SiO$_{2}$(101) (α-cristobalite, 4.9 single silanols/nm²), band of the antisymmetric Si-O stretch of O bonded to two Si (one mode per cell) at the reacting site after the step Si-O-H* + HfCl4 → Si-O-HfCl3* + HCl (earlier: SiCl4 binds at O-H and loses Cl as HCl, then H2O replaces the grafted group's Cl with OH, releasing HCl (three times)), in-plane cell area of 1.6 nm² by rev-vdW-DF2 (remark: such values missed their lab check in r2SCAN+rVV10; the product may have lower forms) => harmonic normal-mode frequency 1150 cm⁻¹